r2SCAN+rVV10 predicts that a surface Co atom (bonded to 9 Co, and to Cl and Mo of the adsorbate; 0.1 Å above the adsorbate-free surface's top heavy atom) beside reacted MoO2Cl2 (split into ClMoO2 (on Co) and Cl (on Co)) on bare Co(0001) (coverage 1.19 per nm²) (remark: other products may be lower) has a shortest Co–Co bond length of 2.44 Å, an upper end of the Co–Co bond-length range of 2.50 Å, a distance from surface Co to the bonded Cl atom of the adsorbate of 2.50 Å and a distance from surface Co to the bonded Mo atom of the adsorbate of 3.05 Å.